Compound	Space group	Case	Method	Result
MgB2C2	Pnnm	(001) surface, 9.7 Å film	HSE	mean nearest-neighbour (NN) spacing 1.646 Å; film thickness measured between the outermost atomic centers 8.953 Å; shortest interatomic distance d$_{min}$ 1.397 Å
Bi$_2$HgRb$_2$Cs$_2$ (11$\bar{2}$0) surface	R$\bar{3}$m	thickness t = 15.9 Å	HSE	mean nearest-neighbour (NN) spacing 3.358 Å; film thickness measured between the outermost atomic centers 13.30 Å; shortest interatomic distance d$_{min}$ 2.752 Å
CsCuBr$_3$ (cesium copper tribromide)	I4/mmm	(100) surface, thickness t = 11.0 Å	r²SCAN	mean nearest-neighbour (NN) spacing 2.627 Å; film thickness measured between the outermost atomic centers 10.67 Å; shortest interatomic distance d$_{min}$ 2.302 Å
AlInPd$_2$Ba (100) surface	P4/nmm	thickness t = 4.6 Å	r²SCAN	mean nearest-neighbour (NN) spacing 2.715 Å; film thickness measured between the outermost atomic centers 4.008 Å; shortest interatomic distance d$_{min}$ 2.478 Å
ZnMgO$_2$	-	(001)-oriented film, approx. thickness: 12 Å, orientation: {110} (parent cubic basis), substitution: Sn for outermost Zn	GGA-PBEsol	mean nearest-neighbour (NN) spacing 2.094 Å; z$_{max}$ − z$_{min}$ of the atomic positions 11.26 Å; nearest-neighbour separation between a substitutional atom and the host film 2.190 Å
LaCoNiP2	-	(100) film, about 8 Å thick, with Gd for the outermost La	GGA-PBEsol	mean nearest-neighbour (NN) spacing 2.342 Å; z$_{max}$ − z$_{min}$ of the atomic positions 5.916 Å; nearest-neighbour separation between a substitutional atom and the host film 2.934 Å
Nb$_3$As$_2$P (010) surface	Imm2	thickness t = 5.1 Å	r²SCAN	mean nearest-neighbour (NN) spacing 2.522 Å; film thickness measured between the outermost atomic centers 3.694 Å; shortest interatomic distance d$_{min}$ 2.453 Å
Li$_3$NbO$_4$ (lithium orthoniobate)	Pmn2$_1$	(010) surface, thickness t = 11.2 Å	HSE	mean nearest-neighbour (NN) spacing 1.872 Å; film thickness measured between the outermost atomic centers 9.127 Å; shortest interatomic distance d$_{min}$ 1.826 Å